Calculations on hexagonal Ba<sub>3</sub>BO<sub>3</sub>P in No. 194 with GGA-PBE yield an E<sub>form</sub> of -2.27 eV atom⁻¹.
With r²SCAN+U, we obtain for monoclinic CoSrBa<sub>2</sub>O<sub>4</sub> in No. 15 an E<sub>form</sub> of -2.48 eV atom⁻¹.